DFT results

At the BEEF-vdW on rev-vdW-DF2 geometries level, an ordered monolayer of the alkyne C8H6 (Si-H* + R-C≡CH → Si-CH=CHR*, R = phenyl) on Si(111) surface whose outermost atoms are each bonded to one terminal H (remark: this kind of calculation missed its lab check) shows a surface coverage that minimizes the energy per molecule (out of 3.13, 3.91 and 5.21) of 3.91 molecules/nm². At the r2SCAN+rVV10 level, the reaction RuCp2 → Ru(C5H5)* + C5H5* (RuCp2 = bis(cyclopentadienyl)ruthenium) on Cu(111) (clean surface) (0.88 nm² cell) (remark: the saddle may be that of another motion) shows a q_Bader of the reacting Cu atom at the transition state of 0.09 e and a q_Bader of the reacting Ru atom at the transition state of 0.61 e. According to DFT-PBEsol, N_i in cubic Al2Y intermetallic in Fd-3m, #227 (remark: not checked against measurements) has a ΔEf relative to the most stable N site (Al-rich limit set by E_f = 0 for a native defect) of 0.00 eV, a ΔEf relative to the most stable N site (Y-rich limit set by E_f = 0 for a native defect) of 0.00 eV and a relative formation energy of N (most stable site = 0) at chemical potentials midway between the two limits of 0.00 eV. According to transition-state theory on rev-vdW-DF2//r2SCAN+rVV10, the reaction N-HfCl3* + NH3 + NH3 → N-HfCl2(NH2)* + NH3·HCl (co-reactant's ligand exchange; following N-H* + HfCl4 → N-HfCl3* + HCl; the grafted Hf is bonded to one N and three NH2 of the surface) on β-Si3N4(0001) surface with 6.0 NH2/nm² and 6.0 NH/nm² (1.50 nm² cell) (remark: r2SCAN+rVV10 missed its lab check on barriers; the products lie above the transition state) has a log10 k (s⁻¹) for barrier crossing from the adsorbed state, 100 °C of 1.8, a log10 k (s⁻¹) for barrier crossing from the adsorbed state, 200 °C of 3.6, a log10 k (s⁻¹) for barrier crossing from the adsorbed state, 300 °C of 4.8 and a log10 k (s⁻¹) for barrier crossing from the adsorbed state, 400 °C of 5.6. According to r2SCAN+rVV10//rev-vdW-DF2, CCH2CH2CO* → CCHCH2CO* + H* on Ru(0001) (remark: not checked against measurements) has a reaction energy for separately adsorbed reactants and products of -0.07 eV. According to DFT-r2SCAN, a Ga atom (bonded to 5 O; 3.55 Å from the defect) at interstitial H (charge +1; as a hydroxyl; nearest metals In at 2.4 Å, In at 2.5 Å, In at 2.6 Å, Ga at 3.1 Å and In at 3.1 Å) in amorphous phase of In-Ga-Zn-O with 3:1:1 cation stoichiometry (remark: not checked against measurements; a learned potential made the glass; without the cell's charged background, about 0.2 eV higher per unit of positive charge; with the core hole its sign may differ) has a Ga 1s BE shift (initial state only) vs. mean Ga BE of the defect-free film of 0.11 eV and an initial-state contribution to the Ga 1s binding energy shift, referenced to the same atom with no defect present of 0.09 eV. At the r2SCAN+rVV10 level, the reaction SiMe3(NMe2) → SiMe3* + NMe2* (dissociative adsorption) on clean gold (111) surface (1.16 nm² cell) (remark: this method missed its lab check on barriers; a structure isn't fully relaxed) shows a ΔE‡_rev of 0.55 eV. At the B2GP-PLYP-D3(BJ)//ωB97X-D3(BJ) level, dissociative ionization of gaseous CF3CF=CH2 to CF3CCH2⁺ + F + 2e⁻ by electron impact (parent molecule: 2,3,3,3-tetrafluoropropene) (remark: this method's mean absolute error is over its lab check's limit) shows an Eth (thermochemical, 0 K) of 14.47 eV.